First-principles data

AuPd2Y3Mg3 (#189) / r2SCAN-L (remark: doubtful: it includes the strain energy of another functional's geometry) / formation energy from the elements -0.7 eV per atom
CrInScF6(100) surface (#5), 8.7 Å thick film / r²SCAN / theoretical bandgap 2.2 eV
MnCrY2O6 (#14) / r²SCAN (remark: not the ground state) / maximum local spin moment 3.418 μB
CrRb3H6 (#225), neutral Cr vacancy (V(Cr)), 40-atom host supercell / GGA-PBEsol / net spin magnetisation per cell 8.001 μB / maximum local spin moment 2.110 μB
AlMo, (100)-oriented film, ~8 Å thick / GGA-PBEsol / DOS within ~0.2 eV of EF 0.887 states/eV per atom
SnGe13 (Imm2), neutral Sn-on-Ge antisite (site 6 of 7), 28-atom cell, Ge-rich / HSE (remark: doubtful: it includes the strain energy of another functional's geometry) / formation enthalpy 0.0 eV
ZnRh2Ir (#119) / GGA-PBEsol / volume 14 Å3/atom
YWO4 (C2/c), neutral W vacancy, 24-atom cell / OFR2 / DOS within ~0.4 eV of EF 0.439 states/eV per atom
PdF3 (#150) / DFT-LDA / DOS within ~0.4 eV of EF 0.562 states/eV per atom
GaCu2Ca2(010) surface (#15), 8.3 Å thick film / HSE / DOS within ~0.2 eV of EF 0.469 states/eV per atom
CuZrSi2 (#129), Li on the Cu site (Li(Cu)), 1 out of 8 / optB88-vdW / DOS within ~0.4 eV of EF 0.378 states/eV per atom
GaInAg2Y4(11-20) surface (#166), 12.8 Å thick film / HSE12 (remark: doubtful: it includes the strain energy of another functional's geometry) / specific surface energy 1.1 J/m^2
Zr2I2BrCl (#1) / HSE06+D3(BJ) (remark: doubtful) / effective mass of electrons 0.67 m_0
Ta2Si (#140), Mo on the Ta site (Mo(Ta)), 1 out of 16 / r²SCAN / substitution energy 0.5 eV
Cd6Se5Te (#25), neutral interstitial O (O(i)), 24-atom host supercell / r²SCAN / maximum displacement of a host atom from its unrelaxed position 0.511 Å
PbSbO2I (Cmcm), (100) surface, 8.6 Å film / GGA-PBEsol / electron affinity χ 4.5 eV
CoFe6Ge (#123), neutral antisite Fe on the Ge sublattice (Fe(Ge)), 32-atom host supercell / GGA-PBEsol / DOS within ~0.4 eV of EF 0.811 states/eV per atom / spin polarisation of the electronic states near the Fermi level -9.22 % / net spin magnetisation per cell 63.29 μB / maximum local spin moment 2.401 μB
Hf4C3O (#65), Si on the C site (Si(C)) (site 1 of 2), 1 out of 12 / r²SCAN (remark: doubtful) / substitution energy 4.4 eV
BiAg12La12Sb11 (#157) / r²SCAN / theoretical occupied-unoccupied gap 0.000 eV
GaInSeTe (#186), Pb on the In site (Pb(In)), 1 out of 8 / r2SCAN+D3(BJ) (remark: doubtful: the moment doesn't fit the electron count, so bands are partly filled on this k-mesh) / net spin magnetisation per cell 0.556 μB / maximum local spin moment 0.100 μB
Mg5Y (R32), (10-10) surface, 9.6 Å film / GGA-PBEsol / DOS within ~0.2 eV of EF 0.801 states/eV per atom
W3VS5Se3 (P3m1), neutral Se vacancy (site 1 of 3), 36-atom cell / BEEF-vdW / DOS within ~0.4 eV of EF 0.175 states/eV per atom / spin polarisation of the electronic states near the Fermi level -9.57 % / net spin magnetisation per cell 0.979 μB / maximum local spin moment 0.310 μB
Mg2C3 (Pnnm), (001) surface, 5.6 Å film / HSE / theoretical minimum direct band gap 1.434 eV
CsInVCl6 (P312) / GGA-PBEsol (remark: not the ground state) / effective mass of electrons 0.89 m_0